First-principles data

We ran r²SCAN on Pb on La's site in cubic La2O3 (Ia-3) (on the 8a site with 6 O neighbours at a mean 2.45 Å) and found that its distance from the Pb atom to its nearest neighbour, O (charge +1) is 2.26 Å, its displacement of the Pb atom from the lattice site (charge +1) is 0.01 Å, its distance from the Pb atom to its nearest neighbour, O (charge -2) is 2.54 Å, its displacement of the Pb atom from the lattice site (charge -2) is 0.43 Å, its distance from the Pb atom to its nearest neighbour, O (charge -3) is 2.54 Å and its displacement of the Pb atom from the lattice site (charge -3) is 0.75 Å.